Calculated properties

Pb₄GeS₂Se₃ (R3m, No. 160), fixed Pb₄SnS₂Se₃ cell by GGA-PBEsol (remark: doubtful: the gap is so narrow that the bands may be inverted) → hole mass (harmonic mean over directions) 0.121 m_e
GdAgS₂ (R3̄m, No. 166) by r²SCAN (remark: doubtful) → hole mass (harmonic mean over directions) 0.347 m_e
C₁₀H₁₀O₄Te₂ (P1̄, No. 2), pressurized to 1 GPa by r2SCAN+D4+SOC → hole mass (harmonic mean over directions) 1.096 m_e
ScSbSe₃ (Cc, No. 9) by GGA-PBEsol → hole mass (harmonic mean over directions) 0.412 m_e
MgZn₂InGaO₆ (Pm, No. 6) by mBJ → hole mass (harmonic mean over directions) 1.439 m_e
InGeTe3 (R-3) by r2SCAN+D3(BJ) (remark: doubtful) → hole mass (harmonic mean over directions) 0.537 m_e
Rb2Ag2SnSe4 (C222) by revTPSS → hole mass (harmonic mean over directions) 0.571 m_e, median energy of the optical transitions 5.135 eV
SrSnHf₂O₆ (R3, No. 146) by v2-sregTM → hole mass (harmonic mean over directions) 1.166 m_e
C₄H₄FN₃O (P2₁/c, No. 14), pressurized to 4 GPa by SCAN (remark: doubtful) → hole mass (harmonic mean over directions) 4.565 m_e
Cu₄FeSi₂S₇ (C2, No. 5) by r²SCAN (remark: not the ground state) → hole mass (harmonic mean over directions) 0.633 m_e, largest spin moment on one atom 3.299 μB
Sc₂VPO₈ (I4̄m2, No. 119), pressurized to 1.5 GPa by LAK → hole mass (harmonic mean over directions) 5.052 m_e
Ba3In2O6 (I4/mmm) by GGA-PBEsol → hole mass (harmonic mean over directions) 0.937 m_e, median energy of the optical transitions 7.086 eV
Pb2SeTe, sheet by GGA-PBEsol (remark: doubtful) → hole mass (harmonic mean over directions) 0.127 m_e
POF (P2₁, No. 4), uniaxial strain ∥ [001]: +1.2% by LDA (remark: doubtful) → hole mass (harmonic mean over directions) 1.224 m_e
C₉H₃BCl₄F₂N₂ (P1̄, No. 2) by rVV10 (remark: doubtful) → hole mass (harmonic mean over directions) 2.881 m_e
Hf₄ZrS₆Se₄ (P3m1, No. 156) by r2SCAN+D3(BJ) → hole mass (harmonic mean over directions) 0.343 m_e
RbHg₂ScTe₄ (I222, No. 23) by rSCAN → hole mass (harmonic mean over directions) 1.660 m_e
MgMo₅S₈ (F4̄3m, No. 216) by r²SCAN (remark: doubtful: the gap is so narrow that the bands may be inverted) → hole mass (harmonic mean over directions) 1.756 m_e
ordered GeSe₀.₇₅Te₀.₂₅ (Pm, No. 6), uniaxial strain ∥ [010]: -0.8% by rSCAN → hole mass (harmonic mean over directions) 0.384 m_e
PbZn₇O₈ (P3m1, No. 156) by LDA → hole mass (harmonic mean over directions) 2.714 m_e
MgCuAlTe₃ (Cm, No. 8) by WC (remark: doubtful) → hole mass (harmonic mean over directions) 0.624 m_e
half-Heusler TiPdGe by GGA-PBEsol → hole mass (harmonic mean over directions) 0.836 m_e, energy relative to the Pnma structure 117.3 meV/atom
S (Pnnm, No. 58) by rev-vdW-DF2 (remark: doubtful) → hole mass (harmonic mean over directions) 1.619 m_e
Ag₂BiSbO₄ (C2, No. 5), fixed K₂BiSbO₄ cell by r²SCAN → hole mass (harmonic mean over directions) 1.433 m_e
Pb₄H₆Cl₁₀Si₄ (P1̄, No. 2), uniaxial strain ∥ [100]: -3.6% by GLLB-SC (remark: doubtful) → hole mass (harmonic mean over directions) 7.058 m_e
C₂₀H₁₆Br₂ (P1̄, No. 2), pressurized to 3 GPa by HSE06+D3 (remark: doubtful) → hole mass (harmonic mean over directions) 2.959 m_e
GaBN₂ (P3m1, No. 156), -1% isotropic strain within the (0001) plane by SCAN → hole mass (harmonic mean over directions) 0.675 m_e, energy relative to the unstrained cell 2.980 meV/atom, mean in-plane stress, positive in tension -5.470 GPa
CaGeO₃ wollastonite (P1̄, No. 2), +2.4% isotropic strain within the (001) plane by GGA-PBEsol (remark: doubtful) → hole mass (harmonic mean over directions) 5.481 m_e
CdHgZn₃Se₅ (Imm2, No. 44), +2% isotropic strain within the (001) plane by PBEsol+D3 → hole mass (harmonic mean over directions) 0.151 m_e
Y₅InN₆ (P2/m, No. 10) by GGA-PBEsol → hole mass (harmonic mean over directions) 0.394 m_e
HgGa₂S₂Se₂ (P1, No. 1) by PBEsol+D3 → hole mass (harmonic mean over directions) 0.332 m_e
Mg₂InSbO₆ (R3, No. 146) by revTPSS (remark: doubtful) → hole mass (harmonic mean over directions) 2.826 m_e